Calculated properties

Formula	System	Functional	Remark	per-cell infrared absorption intensity for light polarized normal to the surface [km/mol]
(101) surface of α-cristobalite SiO2 with 4.9 Q³ silanols/nm²	band of the rock of CH3 bonded to C (mixed with the rock of CH2 bonded to C and O; the highest in wavenumber of 3 such; one mode per cell) at the reacting site after the step O-H* + SiMe3(OEt) → O-SiMe2(OEt)* + CH4, 1.6 nm² cell	rev-vdW-DF2	not checked against measurements; the product may have lower forms	0.0
β-Si3N4(0001) with 6.0 NH2/nm² and 6.0 NH/nm²	band of the scissor of NH2 bonded to Mo (one mode per cell) at the reacting site after the step N-MoF5* + NH3 → N-MoF4(NH2)* + HF (earlier: MoF6 binds at N-H and loses F as HF; one surface proton had also moved), 1.5 nm² cell	rev-vdW-DF2	not checked against measurements; the product may have lower forms	10